DFT results

With AM05, we obtain for triclinic Ag2AsO6P (P-1) an effective mass of electrons of 0.40 m_e.
Calculations on Ga2AlPAs2 (I-4m2) with PBEsol+D3(BJ)+SOC yield an effective mass of electrons of 0.08 m_e.
Calculations on tetragonal CuK4O2RbS (P4/mmm) with MGGAC yield an effective mass of electrons of 1.29 m_e.
Calculations on monoclinic GaO4Sb (P21/c) with mTASK yield an effective mass of electrons of 0.28 m_e.
Calculations on monoclinic GeMgO3 (C2/m) with GGA-PBEsol yield an effective mass of electrons of 0.34 m_e.
With PBEsol+D3(BJ), we obtain for tetragonal KLi2RbSe2 (P4mm) an effective mass of electrons of 0.26 m_e.
With r2SCAN+D3(BJ), we obtain for monoclinic CaI6Th (C2/m) an effective mass of electrons of 1.07 m_e.
With N12, we obtain for Rb3TaSeTe3 (R3m) an effective mass of electrons of 1.00 m_e.
With r²SCAN, we obtain for monoclinic AuBaCuF6 (C2) (remark: doubtful) an effective mass of electrons of 3.19 m_e.
With vdW-DF-C09, we obtain for rhombohedral MgO6Sc2Si (R3) an effective mass of electrons of 2.19 m_e.
With GGA-PBEsol, we obtain for orthorhombic Al2As4BGa (Pmm2) an effective mass of electrons of 0.21 m_e.
With GGA-PBEsol, we obtain for trigonal BrNaO6Pd (P312) an effective mass of electrons of 1.32 m_e.
Calculations on CdHgZn4Se6 (P3m1) with r²SCAN yield an effective mass of electrons of 0.09 m_e.
Calculations on monoclinic CdFO2Sb (P21/m) with r2SCAN+D3(BJ) yield an effective mass of electrons of 1.18 m_e.
Calculations on tetragonal Cd2Mg3Se6Zn (P-4m2) with GGA-PBEsol yield an effective mass of electrons of 0.13 m_e.
With HISS, we obtain for trigonal F6InNaTi (P312) (remark: doubtful) an effective mass of electrons of 5.29 m_e.
With HISS, we obtain for orthorhombic NbO10Sb2Ta (Amm2) (remark: doubtful) an effective mass of electrons of 1.03 m_e.
With r²SCAN, we obtain for monoclinic Br4CsOTa (C2) (remark: doubtful) an effective mass of electrons of 2.51 m_e.
With HSE, we obtain for orthorhombic As4In5P (Imm2) an effective mass of electrons of 0.03 m_e.
Calculations on tetragonal N4SiSnZn2 (I-4) with r2SCAN+D3(BJ) yield an effective mass of electrons of 0.21 m_e.
With r²SCAN, we obtain for CaPb4S5 (Immm) an effective mass of electrons of 0.28 m_e.
Calculations on YAuO2 (R-3m) with GGA-PBEsol yield an effective mass of electrons of 0.37 m_e.
Calculations on LaY3Se8 (Cm) with HSE yield an effective mass of electrons of 0.40 m_e.
With r²SCAN, we obtain for Y2ScAlO6 (R-3) (remark: doubtful: two programs disagree under PBEsol) an effective mass of electrons of 1.00 m_e.